[LAK] HfTa2Cr8Al [P3m1]: DOS within ~0.4 eV of E_F = 0.669 states/eV per atom
[AM05] Zr5Te6 [P-3m1]: DOS within ~0.4 eV of E_F = 0.619 states/eV per atom
[hybrid DFT (HSE06)] Zr3Pd4Ge2Si2 [C2/m], Sb_Si defect, 1 in every 6 substituted: DOS within ~0.4 eV of E_F = 0.263 states/eV per atom
[MS-B86bl] TiFeP [P-62m], S_P defect (next to 3 Fe and 6 Ti), 1 in every 9 substituted: DOS within ~0.4 eV of E_F = 0.636 states/eV per atom
[r2SCAN+SOC] Pt3Al [P4/mbm], Na substituting for Al, 1 in 8: DOS within ~0.4 eV of E_F = 0.600 states/eV per atom
[SOGGA] AgZn4 [I4/mmm] (remark: doubtful): DOS within ~0.4 eV of E_F = 0.264 states/eV per atom
[hybrid DFT (HSE06)] TiS [P63/mmc]: DOS within ~0.4 eV of E_F = 0.374 states/eV per atom
[DFT-PBEsol] TaNbN2 [P-3m1], S_N defect, 5.56% S-doped: DOS within ~0.4 eV of E_F = 0.298 states/eV per atom
[DFT-PBEsol] La3PdPtGe4 [Cm]: DOS within ~0.4 eV of E_F = 0.545 states/eV per atom, enthalpy of mixing ΔH_mix from the C2/m end members La3Pt2Ge4 and La3Pd2Ge4 = 0.318 meV atom⁻¹
[DFT-PBEsol] Zr2AuB2 [Cmmm], Sc_Zr defect, 1 in every 12 substituted: DOS within ~0.4 eV of E_F = 0.488 states/eV per atom
[DFT-PBEsol] Co7Cu [Fm-3m], neutral V_Cu defect, 32-site supercell: DOS within ~0.4 eV of E_F = 1.210 states/eV per atom, degree of spin polarisation around E_F = -66.70 %, highest spin magnetic moment among all atomic sites = 1.724 μ_B
[DFT (r2SCAN)] Ti2TaNbMo12 [I4/mmm]: DOS within ~0.4 eV of E_F = 0.622 states/eV per atom, enthalpy of mixing ΔH_mix from the P4/mmm end members TiNbMo6 and TiTaMo6 = -0.204 meV atom⁻¹
[TM] Mg4Sn3 [Immm], neutral Sn_Mg defect (next to 7 Mg and 5 Sn), 35-site supercell: DOS within ~0.4 eV of E_F = 0.428 states/eV per atom
[r2SCAN-L] Mo2GaC MAX phase: DOS within ~0.4 eV of E_F = 0.599 states/eV per atom
[r2SCAN+rVV10] Sr2Cu3Ga4Ge [P-4m2], Sn_Ge defect, 1 in every 4 substituted: DOS within ~0.4 eV of E_F = 0.368 states/eV per atom
[DFT-PBEsol] κ-carbide Co3AlC, Si_Al defect, 25% Si-doped: DOS within ~0.4 eV of E_F = 0.698 states/eV per atom